Computed values

KPt₃P₄ [#191] by r²SCAN -> ω_max(Γ) without LO-TO splitting 569 cm^-1, lowest optic-mode frequency ω_opt,min -122 cm^-1
CaMg₄Sn₂Ge [#123] by r²SCAN -> ω_max(Γ) without LO-TO splitting 286 cm^-1, lowest optic-mode frequency ω_opt,min 33 cm^-1, in-phase vibration frequency of Ca and its periodic replicas 98 cm^-1